Simulation summary

| formula | case | theory | remark | ¹¹⁵In quadrupolar coupling constant C_Q [MHz] | ηQ |
|---|---|---|---|---|---|
| a-InGaZnO4 model prepared by cooling at 270 K/ps | In atom (with a share of the trapped electrons; neighbours O at 2.05, 2.13, 2.26 and 2.32 Å; nearest metal In at 2.76 Å; 2.5 Å from the defect) at interstitial H (charge -1; as a hydroxyl; nearest metals In at 2.5 Å, In at 2.5 Å, In at 2.8 Å, Zn at 2.8 Å and In at 3.0 Å) | LAK on r²SCAN geometries | such values missed their lab check, which had only other elements; a learned potential made the glass; metals trap two of the electrons, and in HSE06 such forms are almost never as stable as charge +1 | 273 | 0.84 |